Simulation summary

- NaMo$_{3}$Te$_{3}$ (P6$_{3}$/m): r2SCAN+rVV10 ρ 6.76 g cm⁻³, energy relative to competing phases -62 meV atom⁻¹, cohesive energy per atom 4.29 eV per atom